According to r2SCAN (on a learned potential's structures, which DFT didn't relax again where its forces were small, with any size correction from that potential's own relaxations), Pb2HgCdF8 in P4/mmm (ion: F, by: vacancy, directions: 1) has a F vacancy migration barrier of 0.01 eV.